{"compound": "three-coordinated Si dangling-bond site (all three neighbours O) near the interface of SiO2 on a Si(001) substrate, interface model 4", "system": "at a depth of 3.3 Å in amorphous SiO2 from interface 1", "method": "HSE06", "remark": "one site in one model; one charge is only metastable; this method missed its lab check", "vertical charge transition level above the Si VBM (charge -1 → 0) [eV]": 1.04, "E(q = 0, geometry of q = -1) − E(q = 0, relaxed geometry) [eV]": 1.06, "ΔQ (0/-1) [amu^½ Å]": 2.0}
{"compound": "O vacancy near the interface of HfO2/SiO2 on the (001) surface of Si", "system": "interface no. 4, lower (001) face of Si/amorphous SiO2, 1.3 Å from the interface into the SiO2, site coordinated by 2 Si", "method": "HSE06", "remark": "one site in one model; a metastable level; this method missed its lab check", "vertical charge transition level above the Si VBM (charge +2 → +1) [eV]": 0.65, "E(q = +1, geometry of q = +2) − E(q = +1, relaxed geometry) [eV]": 0.45, "ΔQ (+2/+1) [amu^½ Å]": 3.3}